Formula; System; Functional; Hirshfeld atomic charge of P [e]; Hirshfeld charge on each methanethiolato ligand [e]; Hirshfeld ρs(P); Hirshfeld spin population on each methanethiolato ligand
gaseous P(SMe)3⁺; doublet, cation of: tris(methanethiolato)phosphine; ωB97X-D3(BJ); 0.24; 0.25; 0.42; 0.19